Simulation summary

When the point defect Ta_Zr in HfZrO₄ (HZO) (space group #4) (ordered phase of the alloy, optimal growth conditions for incorporation, chemical potentials of -0.09 eV (Ta) and -2.66 eV (Zr) relative to their elemental references) is calculated with r²SCAN with HSE06 band edges (remark: not checked against measurements), the E_f(q = +1, E_F = E_VBM) is -3.87 eV, the E_f(q = 0, E_F = E_VBM) is 0.75 eV, the E_f(q = -1, E_F = E_VBM) is 5.68 eV and the midgap formation energy is -1.01 eV.
We ran HSE06 hybrid DFT on the point defect Nb_Hf in ferroelectric orthorhombic hafnium oxide (each chemical potential set to the energy per atom of the pure element) (remark: an unsure finite-size correction; a hybrid suits this metal reservoir poorly; not checked against measurements) and found that its E_f(q = -5, E_F = E_VBM) is 30.11 eV.
When As on O's site in ZrO2 (space group Pca21) (on the 4a site with 3 Zr + 1 O neighbours at a mean 2.23 Å, in the growth that favours it most, with chemical potentials relative to the elements of -0.21 eV for As and -4.37 eV for O) is calculated with r²SCAN with HSE06 band edges (remark: an unsure finite-size correction; not checked against measurements), the E_f(q = +5, E_F = E_VBM) is -7.89 eV and the E_f(q = +4, E_F = E_VBM) is -5.15 eV.
We ran r²SCAN with HSE06 band edges on the point defect Si_F in fluorite calcium fluoride (growth conditions chosen to minimise the dopant's formation energy, chemical potentials of -0.08 eV (Si) and -5.8 eV (F) referenced to the elements) (remark: not checked against measurements) and found that its E_f(q = +2, E_F = E_VBM) is -5.77 eV, its E_f(q = +1, E_F = E_VBM) is -0.04 eV, its E_f(q = 0, E_F = E_VBM) is 6.66 eV, its E_f(q = -1, E_F = E_VBM) is 13.41 eV, its E_f(q = -2, E_F = E_VBM) is 21.16 eV and its E_f(q = -3, E_F = E_VBM) is 29.19 eV.
When W on Si's site in 4H-SiC (space group P63mc) (on the 2a site with 4 C neighbours at a mean 1.88 Å, in the growth that favours it most, with chemical potentials relative to the elements of -0.34 eV for W and -0.59 eV for Si) is calculated with r²SCAN with HSE06 band edges (remark: not checked against measurements), the E_f(q = +2, E_F = E_VBM) is 1.23 eV, the E_f(q = +1, E_F = E_VBM) is 2.43 eV, the E_f(q = 0, E_F = E_VBM) is 4.22 eV, the E_f(q = -1, E_F = E_VBM) is 7.48 eV, the E_f(q = -2, E_F = E_VBM) is 11.29 eV and the midgap formation energy is 4.00 eV.
When the point defect Cl_Se in ZnSe (zinc selenide) (growth conditions chosen to minimise the dopant's formation energy, chemical potentials of -2.07 eV (Cl) and -1.7 eV (Se) referenced to the elements) is calculated with r²SCAN with HSE06 band edges + a hydrogenic model with r²SCAN's band mass (remark: not checked against measurements), the E_f(q = 0, E_F = E_VBM) is 1.44 eV.